Simulation summary

compound & space group & system & theory & theoretical smallest valence-to-conduction band gap at the same k-point [eV] \\
\hline
Sc2SnGeO7 & Cm & - & LDA & 3.636 \\
CF$_{5}$NS$_{2}$ & P-1 & pressurized to 4 GPa & HSE06+D3(BJ) & 4.484 \\
Al$_{3}$AsSb$_{2}$ & Pmm2 & - & PBEsol & 0.599 \\
SnSi5 & Cmc21 & on the lattice of GeSi5 & HSE06 & 0.781 \\